Calculated properties

According to r2SCAN meta-GGA, Ca7ZnMo8O32 (space group #1) has a D_calc of 4.40 g cm⁻³, an energy above the convex hull of competing phases of 18 meV atom⁻¹ and a crystal binding energy relative to isolated atoms of 5.81 eV/atom.
According to r2SCAN meta-GGA, Pd5Zn2Al (space group #55) has a D_calc of 10.05 g cm⁻³, an energy above the convex hull of competing phases of -8 meV atom⁻¹, a crystal binding energy relative to isolated atoms of 4.03 eV/atom and a DOS at EF of 0.25 per eV per atom.
At the r2SCAN meta-GGA level, Ta2W3N6 (space group #193) shows a D_calc of 13.82 g cm⁻³, an energy above the convex hull of competing phases of 116 meV atom⁻¹, a crystal binding energy relative to isolated atoms of 6.95 eV/atom and a DOS at EF of 0.32 per eV per atom.
According to r2SCAN meta-GGA, Pd4CuGaP (space group #123) has a D_calc of 9.74 g cm⁻³, an energy above the convex hull of competing phases of 23 meV atom⁻¹, a crystal binding energy relative to isolated atoms of 4.27 eV/atom and a DOS at EF of 0.35 per eV per atom.
According to r2SCAN meta-GGA, CdAs2O6 (space group #162) has a D_calc of 5.97 g cm⁻³, an energy above the convex hull of competing phases of -65 meV atom⁻¹ and a crystal binding energy relative to isolated atoms of 4.06 eV/atom.
According to r2SCAN meta-GGA, LiCa4Ga (space group #216) has a D_calc of 1.93 g cm⁻³, an energy above the convex hull of competing phases of 27 meV atom⁻¹, a crystal binding energy relative to isolated atoms of 2.33 eV/atom and a DOS at EF of 0.71 per eV per atom.
According to HSE06 hybrid DFT, La7Y24GaO48 (space group #148) has a D_calc of 5.33 g cm⁻³ and an energy above the convex hull of competing phases of 45 meV atom⁻¹.
According to r2SCAN meta-GGA, Sc5BSe4 (space group I4/m) has a D_calc of 4.70 g cm⁻³, an energy above the convex hull of competing phases of 27 meV atom⁻¹, a crystal binding energy relative to isolated atoms of 5.27 eV/atom and a DOS at EF of 0.37 per eV per atom.
At the r²SCAN+rVV10 level, Bi2ZnTiO6 (space group #8) shows a D_calc of 7.69 g cm⁻³, an energy above the convex hull of competing phases of 41 meV atom⁻¹ and a crystal binding energy relative to isolated atoms of 4.89 eV/atom.
At the r2SCAN meta-GGA level, SrMg15B144N16 (space group #160) shows a D_calc of 2.66 g cm⁻³, an energy above the convex hull of competing phases of 7 meV atom⁻¹ and a crystal binding energy relative to isolated atoms of 6.09 eV/atom.
According to r²SCAN+U, TiW12Mo11O48 (space group #65) has a D_calc of 8.01 g cm⁻³ and an energy above the convex hull of competing phases of 4 meV atom⁻¹.
According to vdW-DF3-opt2, β-GaS (space group P63/mmc) has a D_calc of 3.88 g cm⁻³ and an energy above the convex hull of competing phases of -91 meV atom⁻¹. Experimentally, GaS (P63/mmc) has a density of 3.86 g/cm³ (298 K).
According to r2SCAN meta-GGA, Sr12Lu23InO48 (space group #8) has a D_calc of 8.38 g cm⁻³, an energy above the convex hull of competing phases of 35 meV atom⁻¹ and a crystal binding energy relative to isolated atoms of 6.63 eV/atom.
According to r2SCAN meta-GGA, LaMgPd (space group P-62m) has a D_calc of 6.21 g cm⁻³, an energy above the convex hull of competing phases of -9 meV atom⁻¹, a crystal binding energy relative to isolated atoms of 3.91 eV/atom and a DOS at EF of 0.72 per eV per atom.
At the r2SCAN meta-GGA level, Sc5Pd3 (space group #123) shows a D_calc of 5.78 g cm⁻³, an energy above the convex hull of competing phases of 55 meV atom⁻¹, a crystal binding energy relative to isolated atoms of 4.72 eV/atom and a DOS at EF of 0.61 per eV per atom.
According to r2SCAN meta-GGA, LaNiSn2 (space group #63) has a D_calc of 7.66 g cm⁻³, an energy above the convex hull of competing phases of -26 meV atom⁻¹, a crystal binding energy relative to isolated atoms of 4.45 eV/atom and a DOS at EF of 0.47 per eV per atom.
According to r²SCAN+rVV10, AgCd2AlSe4 (space group I-42m) has a D_calc of 5.33 g cm⁻³, an energy above the convex hull of competing phases of -1 meV atom⁻¹ and a crystal binding energy relative to isolated atoms of 3.27 eV/atom.
At the r²SCAN+rVV10 level, Ag3AsS4 (space group #31) shows a D_calc of 5.01 g cm⁻³, an energy above the convex hull of competing phases of 11 meV atom⁻¹ and a crystal binding energy relative to isolated atoms of 3.23 eV/atom.
According to r²SCAN+rVV10, Lu3SnC (space group #221) has a D_calc of 10.43 g cm⁻³, an energy above the convex hull of competing phases of -134 meV atom⁻¹, a crystal binding energy relative to isolated atoms of 5.79 eV/atom and a DOS at EF of 0.40 per eV per atom.
At the r2SCAN meta-GGA level, Ba3W2O9 (space group #167) shows a D_calc of 7.36 g cm⁻³, an energy above the convex hull of competing phases of 0 meV atom⁻¹ and a crystal binding energy relative to isolated atoms of 6.32 eV/atom.
At the r2SCAN meta-GGA level, Fe4Co8Ga3Ge (space group #166) shows a D_calc of 8.87 g cm⁻³, an energy above the convex hull of competing phases of -1 meV atom⁻¹, a crystal binding energy relative to isolated atoms of 4.55 eV/atom and a DOS at EF of 0.26 per eV per atom.
At the r²SCAN+rVV10 level, In7GaAs8 (space group F-43m) shows a D_calc of 5.58 g cm⁻³, an energy above the convex hull of competing phases of 11 meV atom⁻¹ and a crystal binding energy relative to isolated atoms of 3.24 eV/atom.
At the r2SCAN meta-GGA level, Au2Ga2Sn (space group #194) shows a D_calc of 10.62 g cm⁻³, an energy above the convex hull of competing phases of -10 meV atom⁻¹, a crystal binding energy relative to isolated atoms of 3.35 eV/atom and a DOS at EF of 0.31 per eV per atom.
According to r2SCAN meta-GGA, BaAu2As4 (space group #70) has a D_calc of 7.65 g cm⁻³, an energy above the convex hull of competing phases of -31 meV atom⁻¹ and a crystal binding energy relative to isolated atoms of 3.43 eV/atom.
At the r²SCAN+D4 level, BN (space group #42) shows a D_calc of 2.29 g cm⁻³ and an energy above the convex hull of competing phases of -1225 meV atom⁻¹. As measured, BN (cubic, zincblende, F-43m) has a density of 3.48 g/cm³ (theoretical density).
At the r²SCAN+rVV10 level, ordered In0.75Ga0.25P (space group #121) shows a D_calc of 4.65 g cm⁻³, an energy above the convex hull of competing phases of 11 meV atom⁻¹ and a crystal binding energy relative to isolated atoms of 3.53 eV/atom.
According to r2SCAN meta-GGA, CeCo9Si4 (space group I4/mcm) has a D_calc of 7.60 g cm⁻³, an energy above the convex hull of competing phases of -5 meV atom⁻¹, a crystal binding energy relative to isolated atoms of 5.05 eV/atom and a DOS at EF of 0.42 per eV per atom.
According to r2SCAN meta-GGA, C4N6 (space group #64) has a D_calc of 1.49 g cm⁻³, an energy above the convex hull of competing phases of 716 meV atom⁻¹ and a crystal binding energy relative to isolated atoms of 5.21 eV/atom.
At the r2SCAN meta-GGA level, Ti7Nb8SnC16 (space group P-1) shows a D_calc of 6.61 g cm⁻³, an energy above the convex hull of competing phases of 148 meV atom⁻¹, a crystal binding energy relative to isolated atoms of 7.17 eV/atom and a DOS at EF of 0.31 per eV per atom.
At the r2SCAN meta-GGA level, Ba7W4O19 (space group #12) shows a D_calc of 7.45 g cm⁻³, an energy above the convex hull of competing phases of -9 meV atom⁻¹ and a crystal binding energy relative to isolated atoms of 6.28 eV/atom.
At the r2SCAN meta-GGA level, Ga5Ge (space group #65) shows a D_calc of 6.44 g cm⁻³, an energy above the convex hull of competing phases of 202 meV atom⁻¹, a crystal binding energy relative to isolated atoms of 2.81 eV/atom and a DOS at EF of 0.36 per eV per atom.
At the r2SCAN meta-GGA level, TbB12 (space group Fm-3m) shows a D_calc of 4.55 g cm⁻³, an energy above the convex hull of competing phases of -10 meV atom⁻¹ and a DOS at EF of 0.07 per eV per atom. Experimentally, TbB12 (Fm-3m) has a density of 4.53 g/cm³ (UB12 type).